Calculated properties

Compound & Symmetry & Case & Method & Result & expt. \\
\hline
Zr4Ge5As & Cmcm & - & r2SCAN meta-GGA & calculated density 7.13 g/cm3; atomization energy per atom 5.28 eV atom⁻¹; D(E_F) 0.275 per eV per atom & - \\
Cs2Ca2SbAs & Pmma & - & r2SCAN+rVV10 & calculated density 3.80 g/cm3; decomposition energy (negative if stable) 5 meV atom⁻¹; atomization energy per atom 3.02 eV atom⁻¹ & - \\
ScCo3B2 & P6/mmm & non-spin-polarized & r2SCAN meta-GGA & calculated density 6.72 g/cm3; atomization energy per atom 5.55 eV atom⁻¹; D(E_F) 0.513 per eV per atom & - \\
RhO2 & Pnma & - & r2SCAN+rVV10 & calculated density 6.84 g/cm3; atomization energy per atom 4.75 eV atom⁻¹; D(E_F) 0.157 per eV per atom & RhO2 (tetragonal, P42/mnm): density = 7.2 g/cm³ (298 K) \\
2H-MoS2 & P63/mmc & - & vdW-DF-cx & calculated density 5.04 g/cm3; decomposition energy (negative if stable) -295 meV atom⁻¹ & density = 5 g/cm³ (C7 type, single crystal, X-ray density) \\
Pb4LaTe5 & I4/mmm & - & r2SCAN meta-GGA & calculated density 7.57 g/cm3; decomposition energy (negative if stable) 74 meV atom⁻¹; atomization energy per atom 3.41 eV atom⁻¹; D(E_F) 0.47 per eV per atom & - \\
Hf2BSb & P63/mmc & - & r2SCAN meta-GGA & calculated density 11.03 g/cm3; decomposition energy (negative if stable) 69 meV atom⁻¹; atomization energy per atom 6.07 eV atom⁻¹; D(E_F) 0.46 per eV per atom & - \\
ScVC2 & R-3m & - & r2SCAN meta-GGA & calculated density 4.77 g/cm3; decomposition energy (negative if stable) 81 meV atom⁻¹; atomization energy per atom 6.54 eV atom⁻¹; D(E_F) 0.18 per eV per atom & - \\
In2S & P63/mmc & - & r2SCAN+rVV10 & calculated density 5.76 g/cm3; atomization energy per atom 3.14 eV atom⁻¹; D(E_F) 0.332 per eV per atom & In2S (phase not stated): density = 5.87 g/cm³ \\
CeRu2P2 & I4/mmm & - & r2SCAN meta-GGA & calculated density 8.31 g/cm3; decomposition energy (negative if stable) -22 meV atom⁻¹; atomization energy per atom 5.78 eV atom⁻¹; D(E_F) 0.61 per eV per atom & - \\
Lu6MgPt7 & R-3 & - & MS2 & calculated density 15.23 g/cm3; D(E_F) 0.45 per eV per atom & - \\
Fe5Ga2Sb2 & P42/m & - & r2SCAN meta-GGA & calculated density 7.68 g/cm3; decomposition energy (negative if stable) 269 meV atom⁻¹; atomization energy per atom 3.63 eV atom⁻¹; D(E_F) 0.45 per eV per atom & - \\
MnIrTe4 & P-3m1 & - & r2SCAN meta-GGA & calculated density 8.04 g/cm3; decomposition energy (negative if stable) 53 meV atom⁻¹; atomization energy per atom 3.59 eV atom⁻¹; D(E_F) 0.38 per eV per atom & - \\
wurtzite CdS & P63mc & - & r2SCAN+rVV10 & calculated density 4.79 g/cm3; decomposition energy (negative if stable) -396 meV atom⁻¹; atomization energy per atom 2.98 eV atom⁻¹ & density = 4.82 g/cm³ (greenockite, hexagonal), cohesive energy = 132 kcal/mol, or 2.86 eV per atom \\
Na2CdOsN4 & I-42m & - & r2SCAN meta-GGA & calculated density 5.36 g/cm3; decomposition energy (negative if stable) 196 meV atom⁻¹; atomization energy per atom 3.78 eV atom⁻¹ & - \\
LaPa3N4 & P4/nmm & non-spin-polarized & r2SCAN meta-GGA & calculated density 11.63 g/cm3; atomization energy per atom 6.98 eV atom⁻¹; D(E_F) 0.686 per eV per atom & - \\
Si6O11S2 & C2 & - & r2SCAN meta-GGA & calculated density 2.21 g/cm3; atomization energy per atom 6.07 eV atom⁻¹ & - \\
Sc4Hf9S24 & C2/m & - & r2SCAN+rVV10 & calculated density 5.08 g/cm3; decomposition energy (negative if stable) 28 meV atom⁻¹; atomization energy per atom 5.97 eV atom⁻¹ & - \\
HgAl9 & P4/nmm & non-spin-polarized & r2SCAN meta-GGA & calculated density 4.33 g/cm3; atomization energy per atom 3.24 eV atom⁻¹; D(E_F) 0.377 per eV per atom & - \\
CsLaThTiO6 & P4/nmm & - & r2SCAN meta-GGA & calculated density 6.74 g/cm3; decomposition energy (negative if stable) 44 meV atom⁻¹; atomization energy per atom 6.70 eV atom⁻¹ & - \\
LuSbBr3 & P-3 & - & vdW-DF3-opt2 & calculated density 5.32 g/cm3; decomposition energy (negative if stable) 27 meV atom⁻¹ & - \\
TiFeIrGa & F-43m & - & r2SCAN+rVV10 & calculated density 11.54 g/cm3; decomposition energy (negative if stable) 35 meV atom⁻¹; atomization energy per atom 5.73 eV atom⁻¹ & - \\
Zr2SeS & P42/mmc & no spin & r2SCAN meta-GGA & calculated density 6.31 g/cm3; atomization energy per atom 5.69 eV atom⁻¹; D(E_F) 0.566 per eV per atom & - \\
Ba3Si2O7 & R-3c & - & r2SCAN meta-GGA & calculated density 4.52 g/cm3; decomposition energy (negative if stable) 88 meV atom⁻¹; atomization energy per atom 6.11 eV atom⁻¹ & - \\